First-principles data

## amorphous InGaZnO₄ (a-InGaZnO₄), Zn atom (with a share of the trapped electrons; neighbours O at 1.98, 2.01 and 2.08 Å; nearest metal In at 2.71 Å; 1.56 Å from the defect) at an O vacancy (charge 0; the missing O was bonded to 3 In and 1 Zn; nearest metals Zn at 1.6 Å, In at 2.0 Å, In at 2.3 Å, In at 2.5 Å and Zn at 3.0 Å)
LAK ΔSCF on r2SCAN geometries results
remark: not checked against measurements; a learned potential made the glass
Zn 2p core-level shift (CLS) from the mean Zn binding energy in the pristine film: 0.04 eV